Relaxed structures from a DFT study of the step O-Hf(NEtMe)(OH)2* + H2O → O-Hf(OH)3* + HNEtMe (earlier: Hf(NEtMe)4 binds at O-H and loses NEtMe as HNEtMe, then H2O replaces the grafted group's NEtMe with OH, releasing HNEtMe (twice)) on α-cristobalite SiO2(101) with 4.9 single silanols per nm²

They can include metastable forms, forms that only their symmetry keeps from distorting, and reference structures, such as a clean host or a free molecule. Many lattices were held, and may come from another functional. Learned potentials proposed many of the starting structures, and made any amorphous part.

A slab (3 C, 25 H, 1 Hf, 1 N, 66 O and 32 Si atoms), relaxed in r2SCAN+rVV10 with the first 40 atoms held:
128
Lattice="12.8567 0 0 -2.0524 12.6918 0 0 0 23" pbc="T T F"
H 7.08 2.814 4.75
H 3.353 5.987 4.75
H -0.375 9.16 4.75
H 8.755 12.333 4.75
H 1.73 0.184 5.224
H 10.859 3.357 5.224
H 7.132 6.53 5.224
H 3.405 9.703 5.224
O 5.86 1.102 6.082
Si 6.589 2.542 6.105
O 2.133 4.275 6.082
Si 2.862 5.715 6.105
O 11.262 7.448 6.082
Si -0.866 8.888 6.105
O 7.535 10.621 6.082
Si 8.264 12.061 6.105
O 9.266 0.518 6.524
O 5.539 3.691 6.524
O 1.812 6.864 6.524
O 10.942 10.037 6.524
Si 2.254 0.294 6.593
O 0 2.816 6.648
Si 11.383 3.467 6.593
O 9.129 5.989 6.648
Si 7.656 6.64 6.593
O 5.402 9.162 6.648
Si 3.929 9.813 6.593
O 1.675 12.335 6.648
O 2.383 1.84 7.04
O 11.512 5.013 7.04
O 7.785 8.186 7.04
O 4.058 11.358 7.04
Si 5.232 0.017 7.095
Si 1.505 3.19 7.095
Si 10.634 6.363 7.095
Si 6.907 9.536 7.095
O 7.806 2.577 7.164
O 4.078 5.75 7.164
O 0.351 8.923 7.164
O 9.48 12.096 7.164
Si 9.109 1.721 7.599
O 10.409 2.678 7.616
Si 5.377 4.893 7.605
O 6.681 5.848 7.616
Si 1.648 8.062 7.598
O 2.952 9.019 7.618
Si 10.779 11.238 7.599
O -0.773 12.192 7.616
O 5.251 0.667 8.575
O 1.546 3.835 8.572
O 10.643 7.01 8.575
O 6.925 10.155 8.588
O 8.947 1.132 9.098
O 5.186 4.323 9.104
O 1.436 7.45 9.077
O 10.566 10.66 9.09
Si 4.591 0.417 10.024
O 0.114 2.163 9.985
Si 0.892 3.583 10.02
O 9.213 5.37 10.029
Si 10.004 6.783 10.037
O 1.781 11.681 9.984
O 5.486 8.514 10.066
Si 6.302 9.907 10.051
O 3.586 1.614 10.41
O -0.132 4.783 10.36
O 9 7.994 10.398
O 5.294 11.133 10.4
Si 9.464 1.376 10.615
Si 5.694 4.523 10.632
Si 1.955 7.653 10.596
Si -1.746 10.86 10.601
O 7.161 3.881 10.834
O 3.42 7.011 10.798
O -0.284 10.197 10.757
O 10.923 0.744 10.881
O 2.108 9.224 10.939
O 9.57 2.941 10.969
O 5.821 6.084 11.026
O -1.591 12.426 10.97
O 5.782 0.433 11.134
Si 12.479 1.105 11.117
Si 8.693 4.293 11.126
O 11.189 6.785 11.137
Si 1.25 10.591 11.069
O 2.047 3.598 11.151
Si 4.94 7.433 11.157
O 7.466 9.951 11.17
Si -0.359 5.912 11.503
Si 5.082 12.322 11.461
O 8.4 0.612 11.58
Si 3.372 2.758 11.551
O 4.659 3.739 11.598
O 0.918 6.905 11.588
Si 8.812 9.122 11.554
O 10.077 10.125 11.598
O 1.48 11.192 12.536
O -0.144 1.762 12.591
O 8.822 4.895 12.626
O 5.161 8.01 12.649
H 0.763 1.718 12.93
H 9.71 5.102 12.946
O -0.692 5.204 12.931
O 3.039 2.117 12.997
O 8.675 8.487 13.034
O 4.767 11.667 12.955
H -0.351 4.314 13.072
H 4.541 8.596 13.135
H 7.909 7.928 13.197
H 5.28 10.892 13.226
H 3.74 1.643 13.498
Hf 2.656 11.421 14.076
O 4.995 0.677 14.327
O 3.755 9.725 14.295
H 5.779 1.229 14.363
H 0.901 9.312 14.749
H 3.571 9.131 15.028
H -0.485 10.168 15.408
H 1.858 0.759 15.477
C 0.582 9.966 15.571
N 1.381 11.183 15.606
H -1.139 12.169 16.252
C 1.755 0.16 16.387
H 0.683 9.392 16.505
C 1.002 12.104 16.669
H 3.862 0.139 16.798
H 1.51 0.832 17.214
H 0.916 11.55 17.618

A slab (3 C, 25 H, 1 Hf, 1 N, 66 O and 32 Si atoms), relaxed in rev-vdW-DF2 with the first 40 atoms held:
128
Lattice="12.8567 0 0 -2.0524 12.6918 0 0 0 23" pbc="T T F"
H 7.08 2.814 4.75
H 3.353 5.987 4.75
H -0.375 9.16 4.75
H 8.755 12.333 4.75
H 1.73 0.184 5.224
H 10.859 3.357 5.224
H 7.132 6.53 5.224
H 3.405 9.703 5.224
O 5.86 1.102 6.082
Si 6.589 2.542 6.105
O 2.133 4.275 6.082
Si 2.862 5.715 6.105
O 11.262 7.448 6.082
Si -0.866 8.888 6.105
O 7.535 10.621 6.082
Si 8.264 12.061 6.105
O 9.266 0.518 6.524
O 5.539 3.691 6.524
O 1.812 6.864 6.524
O 10.942 10.037 6.524
Si 2.254 0.294 6.593
O 0 2.816 6.648
Si 11.383 3.467 6.593
O 9.129 5.989 6.648
Si 7.656 6.64 6.593
O 5.402 9.162 6.648
Si 3.929 9.813 6.593
O 1.675 12.335 6.648
O 2.383 1.84 7.04
O 11.512 5.013 7.04
O 7.785 8.186 7.04
O 4.058 11.358 7.04
Si 5.232 0.017 7.095
Si 1.505 3.19 7.095
Si 10.634 6.363 7.095
Si 6.907 9.536 7.095
O 7.806 2.577 7.164
O 4.078 5.75 7.164
O 0.351 8.923 7.164
O 9.48 12.096 7.164
Si 9.111 1.716 7.62
O 10.418 2.679 7.648
Si 5.378 4.888 7.626
O 6.69 5.849 7.647
Si 1.65 8.057 7.621
O 2.961 9.021 7.649
Si 10.78 11.233 7.621
O -0.763 12.192 7.648
O 5.254 0.678 8.587
O 1.552 3.847 8.582
O 10.643 7.023 8.586
O 6.928 10.167 8.598
O 8.938 1.111 9.125
O 5.173 4.302 9.132
O 1.427 7.433 9.107
O 10.547 10.647 9.119
Si 4.584 0.421 10.044
O 0.124 2.144 10.001
Si 0.887 3.587 10.037
O 1.787 11.663 10.002
O 9.213 5.36 10.05
Si 9.995 6.791 10.058
O 5.487 8.502 10.086
Si 6.292 9.916 10.069
O 3.552 1.614 10.427
O -0.166 4.782 10.369
O 8.968 8.002 10.418
O 5.258 11.139 10.41
Si 9.483 1.353 10.647
Si 1.968 7.625 10.634
Si -1.734 10.835 10.636
Si 5.709 4.498 10.665
O 3.436 6.956 10.829
O -0.272 10.136 10.767
O 10.942 0.687 10.906
O 7.178 3.823 10.853
O 9.627 2.928 11.001
O 2.153 9.203 10.987
O -1.538 12.407 11.017
O 5.87 6.068 11.064
Si 1.262 10.566 11.1
O 5.771 0.464 11.177
Si 12.502 1.085 11.155
O 2.039 3.63 11.189
Si 8.711 4.271 11.163
O 11.182 6.817 11.175
Si 4.959 7.412 11.196
O 7.452 9.988 11.21
Si -0.378 5.904 11.54
Si 5.07 12.325 11.498
O 8.411 0.604 11.634
Si 3.358 2.757 11.591
O 0.925 6.883 11.648
Si 8.793 9.125 11.6
O 4.67 3.724 11.657
O 10.085 10.112 11.659
O -0.133 1.759 12.638
O 1.463 11.179 12.581
O 8.823 4.869 12.678
O 5.182 7.994 12.701
H 0.786 1.719 12.979
O 3.002 2.106 13.043
H 9.721 5.068 13.007
O -0.74 5.176 12.967
O 4.748 11.661 13.002
H -0.407 4.268 13.094
O 8.63 8.481 13.087
H 7.816 7.97 13.247
H 4.547 8.579 13.192
H 5.287 10.894 13.281
H 3.709 1.629 13.556
Hf 2.626 11.395 14.141
O 4.953 0.662 14.408
O 3.747 9.7 14.362
H 5.747 1.216 14.459
H 0.831 9.262 14.78
H 3.57 9.099 15.104
H -0.571 10.148 15.402
H 1.797 0.74 15.534
C 0.496 9.929 15.596
N 1.315 11.139 15.65
H -1.215 12.143 16.31
C 1.694 0.13 16.446
H 0.563 9.355 16.542
C 0.939 12.058 16.723
H 3.81 0.091 16.862
H 1.456 0.804 17.286
H 0.846 11.493 17.675

A slab (3 C, 25 H, 1 Hf, 1 N, 66 O and 32 Si atoms), relaxed in PBEsol with the first 40 atoms held:
128
Lattice="12.8567 0 0 -2.0524 12.6918 0 0 0 23" pbc="T T F"
H 7.08 2.814 4.75
H 3.353 5.987 4.75
H -0.375 9.16 4.75
H 8.755 12.333 4.75
H 1.73 0.184 5.224
H 10.859 3.357 5.224
H 7.132 6.53 5.224
H 3.405 9.703 5.224
O 5.86 1.102 6.082
Si 6.589 2.542 6.105
O 2.133 4.275 6.082
Si 2.862 5.715 6.105
O 11.262 7.448 6.082
Si -0.866 8.888 6.105
O 7.535 10.621 6.082
Si 8.264 12.061 6.105
O 9.266 0.518 6.524
O 5.539 3.691 6.524
O 1.812 6.864 6.524
O 10.942 10.037 6.524
Si 2.254 0.294 6.593
O 0 2.816 6.648
Si 11.383 3.467 6.593
O 9.129 5.989 6.648
Si 7.656 6.64 6.593
O 5.402 9.162 6.648
Si 3.929 9.813 6.593
O 1.675 12.335 6.648
O 2.383 1.84 7.04
O 11.512 5.013 7.04
O 7.785 8.186 7.04
O 4.058 11.358 7.04
Si 5.232 0.017 7.095
Si 1.505 3.19 7.095
Si 10.634 6.363 7.095
Si 6.907 9.536 7.095
O 7.806 2.577 7.164
O 4.078 5.75 7.164
O 0.351 8.923 7.164
O 9.48 12.096 7.164
Si 9.113 1.719 7.614
O 10.415 2.681 7.636
Si 5.38 4.891 7.622
O 6.687 5.851 7.634
Si 1.651 8.059 7.615
O 2.958 9.022 7.638
Si 10.782 11.237 7.615
O -0.764 12.193 7.636
O 5.24 0.651 8.593
O 1.557 3.846 8.576
O 10.641 7.009 8.587
O 6.906 10.152 8.602
O 8.964 1.126 9.123
O 5.2 4.324 9.135
O 1.436 7.451 9.106
O 10.567 10.673 9.122
O 0.126 2.155 9.989
Si 0.892 3.59 10.027
Si 4.593 0.431 10.062
O 9.174 5.395 10.06
Si 9.994 6.797 10.059
O 5.455 8.534 10.127
Si 6.289 9.923 10.083
O 1.79 11.685 10.093
O -0.158 4.784 10.35
O 3.576 1.636 10.424
O 9 8.03 10.411
O 5.284 11.162 10.441
Si 9.487 1.395 10.645
Si 1.95 7.639 10.64
Si -1.745 10.873 10.645
Si 5.697 4.532 10.677
O -0.288 10.184 10.812
O 7.161 3.875 10.917
O 3.416 6.987 10.854
O 10.943 0.756 10.951
O 9.601 2.969 10.98
O 2.112 9.21 11.008
O -1.564 12.439 11.033
O 5.838 6.097 11.075
O 5.797 0.499 11.168
Si 12.508 1.13 11.168
O 2.04 3.636 11.175
Si 8.701 4.31 11.183
O 11.178 6.797 11.171
Si 4.934 7.439 11.229
O 7.46 9.986 11.204
Si 1.245 10.576 11.161
Si -0.38 5.89 11.526
Si 5.09 12.363 11.503
O 8.422 0.645 11.632
Si 3.357 2.772 11.584
O 0.908 6.881 11.636
Si 8.803 9.14 11.593
O 4.653 3.753 11.652
O 10.073 10.148 11.658
O -0.08 1.826 12.629
O 8.878 4.888 12.694
O 5.163 7.985 12.737
O 1.452 11.127 12.666
H 0.86 1.807 12.925
O -0.735 5.144 12.941
O 2.987 2.122 13.026
H -0.429 4.22 13.025
H 9.797 5.077 12.974
O 4.758 11.746 13.021
O 8.645 8.497 13.077
H 7.829 7.987 13.23
H 4.587 8.652 13.214
H 5.225 10.933 13.314
H 3.687 1.609 13.534
Hf 2.695 11.428 14.132
O 4.897 0.711 14.328
O 3.897 9.775 14.299
H 5.671 1.295 14.352
H 1.134 9.221 14.962
H 3.79 9.21 15.082
N 1.606 11.114 15.79
C 0.911 9.84 15.852
H -0.19 9.956 15.879
H 1.742 0.384 16.19
H 1.213 9.254 16.748
H 4.138 0.125 16.886
C 1.391 11.96 16.951
C -0.034 12.484 17.079
H -0.766 11.667 17.188
H 1.662 11.398 17.873
H 1.924 0.44 17.967

A slab (18 H, 1 Hf, 67 O and 32 Si atoms), relaxed in r2SCAN+rVV10 with the first 40 atoms held:
118
Lattice="12.8567 0 0 -2.0524 12.6918 0 0 0 22" pbc="T T F"
H 7.08 2.814 4.75
H 3.353 5.987 4.75
H -0.375 9.16 4.75
H 8.755 12.333 4.75
H 1.73 0.184 5.224
H 10.859 3.357 5.224
H 7.132 6.53 5.224
H 3.405 9.703 5.224
O 5.86 1.102 6.082
Si 6.589 2.542 6.105
O 2.133 4.275 6.082
Si 2.862 5.715 6.105
O 11.262 7.448 6.082
Si -0.866 8.888 6.105
O 7.535 10.621 6.082
Si 8.264 12.061 6.105
O 9.266 0.518 6.524
O 5.539 3.691 6.524
O 1.812 6.864 6.524
O 10.942 10.037 6.524
Si 2.254 0.294 6.593
O 0 2.816 6.648
Si 11.383 3.467 6.593
O 9.129 5.989 6.648
Si 7.656 6.64 6.593
O 5.402 9.162 6.648
Si 3.929 9.813 6.593
O 1.675 12.335 6.648
O 2.383 1.84 7.04
O 11.512 5.013 7.04
O 7.785 8.186 7.04
O 4.058 11.358 7.04
Si 5.232 0.017 7.095
Si 1.505 3.19 7.095
Si 10.634 6.363 7.095
Si 6.907 9.536 7.095
O 7.806 2.577 7.164
O 4.078 5.75 7.164
O 0.351 8.923 7.164
O 9.48 12.096 7.164
Si 9.109 1.721 7.599
O 10.409 2.677 7.616
Si 5.377 4.892 7.604
O 6.68 5.848 7.615
Si 1.649 8.062 7.599
O 2.952 9.021 7.617
Si 10.78 11.238 7.6
O -0.773 12.193 7.616
O 5.244 0.663 8.577
O 1.545 3.841 8.569
O 10.639 7.011 8.574
O 6.923 10.16 8.585
O 8.945 1.133 9.099
O 5.184 4.313 9.099
O 1.443 7.456 9.081
O 10.579 10.661 9.093
Si 4.582 0.429 10.027
O 0.108 2.171 9.978
Si 0.883 3.593 10.014
O 9.198 5.382 10.033
Si 9.995 6.792 10.037
Si 6.291 9.917 10.046
O 1.771 11.693 10.015
O 5.47 8.527 10.06
O -0.145 4.792 10.345
O 3.58 1.632 10.399
O 8.995 8.01 10.39
O 5.286 11.147 10.389
Si 9.462 1.385 10.615
Si 5.688 4.524 10.625
Si 1.952 7.658 10.603
Si -1.75 10.87 10.611
O 7.154 3.879 10.835
O 3.418 7.022 10.816
O -0.29 10.213 10.799
O 10.919 0.754 10.886
O 9.565 2.951 10.963
O 5.822 6.088 10.999
O 2.099 9.229 10.95
O -1.598 12.438 10.972
O 5.779 0.455 11.13
Si 12.476 1.119 11.116
O 2.036 3.614 11.146
Si 8.684 4.3 11.128
O 11.18 6.792 11.137
Si 1.248 10.596 11.098
Si 4.945 7.437 11.153
O 7.452 9.962 11.168
Si 5.075 12.338 11.447
Si 3.361 2.772 11.544
Si -0.37 5.914 11.497
O 8.397 0.619 11.581
O 4.648 3.753 11.595
O 0.91 6.903 11.585
Si 8.799 9.133 11.551
O 10.061 10.139 11.597
O -0.142 1.785 12.585
O 8.81 4.893 12.63
O 5.202 7.997 12.645
O 1.505 11.189 12.571
H 0.767 1.751 12.917
H 9.694 5.113 12.95
O -0.704 5.194 12.917
O 4.754 11.667 12.941
O 3.022 2.122 12.983
H -0.37 4.3 13.05
O 8.651 8.492 13.026
H 4.605 8.596 13.144
H 7.862 7.965 13.191
H 5.289 10.904 13.208
H 3.719 1.626 13.471
Hf 2.716 11.393 14.078
O 4.983 0.669 14.254
H 5.751 1.242 14.281
O 3.858 9.729 14.284
H 3.616 9.133 15
O 1.653 11.029 15.629
H 1.058 11.339 16.307

A slab (18 H, 1 Hf, 67 O and 32 Si atoms), relaxed in rev-vdW-DF2 with the first 40 atoms held:
118
Lattice="12.8567 0 0 -2.0524 12.6918 0 0 0 22" pbc="T T F"
H 7.08 2.814 4.75
H 3.353 5.987 4.75
H -0.375 9.16 4.75
H 8.755 12.333 4.75
H 1.73 0.184 5.224
H 10.859 3.357 5.224
H 7.132 6.53 5.224
H 3.405 9.703 5.224
O 5.86 1.102 6.082
Si 6.589 2.542 6.105
O 2.133 4.275 6.082
Si 2.862 5.715 6.105
O 11.262 7.448 6.082
Si -0.866 8.888 6.105
O 7.535 10.621 6.082
Si 8.264 12.061 6.105
O 9.266 0.518 6.524
O 5.539 3.691 6.524
O 1.812 6.864 6.524
O 10.942 10.037 6.524
Si 2.254 0.294 6.593
O 0 2.816 6.648
Si 11.383 3.467 6.593
O 9.129 5.989 6.648
Si 7.656 6.64 6.593
O 5.402 9.162 6.648
Si 3.929 9.813 6.593
O 1.675 12.335 6.648
O 2.383 1.84 7.04
O 11.512 5.013 7.04
O 7.785 8.186 7.04
O 4.058 11.358 7.04
Si 5.232 0.017 7.095
Si 1.505 3.19 7.095
Si 10.634 6.363 7.095
Si 6.907 9.536 7.095
O 7.806 2.577 7.164
O 4.078 5.75 7.164
O 0.351 8.923 7.164
O 9.48 12.096 7.164
Si 9.111 1.716 7.62
O 10.418 2.679 7.648
Si 5.378 4.887 7.625
O 6.69 5.849 7.647
Si 1.65 8.057 7.622
O 2.961 9.022 7.649
Si 10.781 11.233 7.622
O -0.763 12.193 7.648
O 5.246 0.673 8.589
O 1.548 3.852 8.579
O 10.638 7.023 8.586
O 6.924 10.171 8.597
O 8.937 1.112 9.126
O 5.171 4.293 9.127
O 1.433 7.438 9.111
O 10.56 10.647 9.123
Si 4.572 0.434 10.046
O 0.114 2.156 9.999
Si 0.876 3.6 10.032
O 1.772 11.678 10.033
O 9.199 5.372 10.056
Si 9.986 6.801 10.058
O 5.471 8.515 10.082
Si 6.282 9.925 10.065
O 3.546 1.635 10.415
O -0.177 4.795 10.357
O 8.962 8.018 10.409
O 5.248 11.153 10.401
Si 9.479 1.362 10.648
Si 1.965 7.632 10.642
Si -1.741 10.846 10.647
Si 5.704 4.498 10.66
O 3.434 6.967 10.849
O -0.28 10.151 10.811
O 10.937 0.697 10.913
O 7.171 3.821 10.856
O 9.62 2.937 10.998
O 5.872 6.072 11.036
O 2.146 9.212 10.995
O -1.546 12.42 11.017
Si 1.258 10.574 11.129
O 5.765 0.485 11.173
Si 12.497 1.099 11.156
O 2.028 3.649 11.183
Si 8.702 4.278 11.166
O 11.173 6.827 11.174
Si 4.965 7.415 11.193
O 7.438 9.999 11.208
Si -0.388 5.912 11.536
Si 5.061 12.342 11.485
O 8.405 0.611 11.636
Si 3.346 2.774 11.584
O 0.917 6.887 11.646
Si 8.779 9.135 11.596
O 4.659 3.739 11.655
O 10.067 10.127 11.66
O -0.134 1.778 12.635
O 1.49 11.178 12.615
O 8.81 4.869 12.683
O 5.224 7.978 12.698
H 0.787 1.743 12.973
O 2.982 2.113 13.029
H 9.704 5.082 13.013
O -0.752 5.174 12.956
O 4.732 11.663 12.989
H -0.415 4.268 13.083
O 8.607 8.481 13.077
H 7.777 7.997 13.237
H 4.615 8.582 13.2
H 5.291 10.909 13.268
H 3.684 1.612 13.529
Hf 2.687 11.369 14.144
O 4.939 0.657 14.332
O 3.854 9.708 14.349
H 5.715 1.235 14.389
H 3.625 9.107 15.078
O 1.602 10.986 15.687
H 0.981 11.29 16.358
